NaLi2Mn(CO3)(PO4) (#2) was studied in HSE06, where its computed least direct gap equals 5.40 eV.
Within HSE06, BaNd2ZnS5 (barium neodymium zinc sulfide) (#140) (remark: 4f levels left out) is found to have a computed band gap of 2.07 eV.
Within r²SCAN+rVV10, RbK2VSe4 (rubidium potassium vanadium selenide) (#121) is found to have a mean Bader charge (Rb) of 0.80 e, a mean Bader charge (K) of 0.81 e, a mean Bader charge (V) of 1.47 e and a mean Bader charge (Se) of -0.97 e.
Au7P10I (P-62m) was studied in HSE06, where its computed band gap equals 1.05 eV.